Computed values

low-density non-crystalline InGaZnO₄ (mass density 4.75 g/cm³), Ga atom (bonded to 4 O; 3.76 Å from the defect) at an O vacancy holding two H (charge +2; as one H on metal and a hydroxyl; the missing O was bonded to 1 In and 3 Zn; nearest metals Zn at 1.9 Å, In at 1.9 Å, Zn at 2.0 Å, Zn at 3.1 Å and Zn at 3.2 Å) | r2SCAN meta-GGA (remark: not checked against measurements; a learned potential made the glass; without the cell's charged background, about 0.2 eV higher per unit of positive charge; with the core hole its sign may differ) | initial-state Ga 1s core-level binding energy shift relative to the Ga average in the defect-free film: 0.15 eV | Ga 1s BE shift (initial state only, same atom, defective minus pristine): 0.20 eV